Simulation summary

Calculations on V3Nb3C2N4 (#156) with DFT (PBEsol) yield a computed bandgap energy of 0.00 eV.